Computed values

| formula | symmetry | system | method | result |
|---|---|---|---|---|
| Ir3Li | P4/mmm | on the lattice of Ir3Zn | GGA-PBEsol | resistivity ρ at 300 K 10 μΩ-cm |
| Ni₅Pt | P4/mmm, #123 | - | BLYP+SOC | net magnetization 0.5 Bohr magnetons per atom |
| Al₂GaIn₃N₆ | P3m1, #156 | - | r²SCAN | softest optical mode frequency at q = 0 (negative if unstable) 54.86 cm⁻¹ |
| HfZr3In2 | P-3m1 | - | r2SCAN-L | average volume per atom 22 Å3/atom |